HSE06 run on SiC (P-6m2), under uniaxial strain of +1% in the [11-20] direction, other dimensions fixed finished: computed minimum vertical band gap = 2.750 eV; vs observed: unstrained SiC (cubic, F-43m): smallest direct gap = 6.0 eV (300 K)
PET-MAD-S 1.6+D3(BJ) (machine-learned potential) run on 3R-MoS₂, P = 2 GPa finished: lowest zone-center optical phonon frequency (negative if imaginary) = 266.9 cm^-1
HSE06 run on Cu3PS4 (P-43m) finished: formation enthalpy = -0.4 eV/atom
SCAN0 run on RbBiCl3F (Cm) finished: computed minimum vertical band gap = 5.374 eV
HSE06 run on Bi₂ScAlO₆ (R3) finished: computed minimum vertical band gap = 4.155 eV
HSE06 run on Au₂As (Immm) finished: DOS within ~0.2 eV of EF = 0.270 states/eV per atom, Fermi-surface average of vF = 9.768 10⁵ m/s
PBEsol run on Ta₂Ti (I4/mmm) finished: DOS within ~0.2 eV of EF = 1.841 states/eV per atom, Fermi-surface average of vF = 3.296 10⁵ m/s, VRH shear modulus G = 41.77 GPa, VRH-averaged elastic modulus E = 115.7 GPa, elastic stiffness c11 = 211.8 GPa, elastic stiffness c12 = 136.8 GPa
PBEsol run on Ti6In2N (Fm-3m) finished: formation enthalpy = -0.6 eV/atom
PBEsol run on LaNiSn (P63/mmc) finished: lowest zone-center optical phonon frequency (negative if imaginary) = 53.07 cm^-1
SevenNet-0 (machine-learned potential) run on CuGeBiTe (R3m) (remark: without LO-TO splitting) finished: highest Γ-point phonon frequency = 186 cm^-1
HSE06 run on ScPdNi4 (F-43m) finished: B0 = 173 GPa
DD-RSH-CAM run on SrMgO₄ (C2) finished: computed minimum vertical band gap = 7.898 eV
HSE06 run on Fe2Si (P-3m1) (remark: doubtful: the cell's symmetry or starting geometry may have kept it from a lower structure) finished: DOS within ~0.2 eV of EF = 0.431 states/eV per atom, spin polarization near the Fermi level = -50.11 %
HSE06 run on Mg₂Cd₅S₇ (R3m) finished: lowest zone-center optical phonon frequency (negative if imaginary) = 24.73 cm^-1
PBEsol run on CoPdNi4 (P3m1), +2.4% uniaxial strain along [11-20] finished: average volume per atom = 11 Å^3/atom
PBEsol run on MgSnCu₃Ag (R3m) finished: elastic stiffness c33 = 174.6 GPa, elastic stiffness c44 = 47.21 GPa, νH = 0.298, longitudinal acoustic velocity (polycrystalline average) = 4.687 km/s, shear sound speed (polycrystalline) = 2.515 km/s, Debye temperature derived from elastic moduli = 336.7 K